Computed values

DFT (PBE) run on Y₂O₂Se in No. 164, neutral Cu interstitial, 30-atom supercell, elemental reference states finished: defect formation energy = 3.04 eV
DFT (PBEsol) run on monoclinic KO₃Cl, (010) facet, t_film = 16.8 Å finished: electron affinity = 1.58 eV
DFT (PBEsol) run on MgSiN2 in R-3m, (11-20) surface, 8.5 Å film finished: electron affinity = 2.26 eV
PBEsol+D3(BJ) run on wurtzite CdTe in No. 186, (112̄0) facet, t_film = 9.3 Å finished: surface energy = 0.46 J/m2
r2SCAN meta-GGA run on ordered Ta₀.₅Nb₀.₅As₀.₂₅P₀.₇₅ in No. 8 finished: energy of formation = -0.97 eV/atom
DFT (PBEsol) run on ordered Hf₀.₂₅Zr₀.₇₅O₂ in No. 38, neutral Zr self-interstitial, 24-atom host supercell finished: calculated widest gap near the Fermi level = 2.037 eV, calculated gap between filled and empty levels = 0.970 eV
optB88-vdW run on Hf2ZrSe6 in P-3m1, neutral Se vacancy (site 3 of 3), 36-atom cell (remark: doubtful: the moment doesn't fit the electron count, so bands are partly filled on this k-mesh) finished: calculated gap between filled and empty levels = 0.000 eV
r2SCAN meta-GGA run on InAl₂AsBi₂ in No. 8, (010) facet, t_film = 6.7 Å finished: surface energy = 0.49 J/m2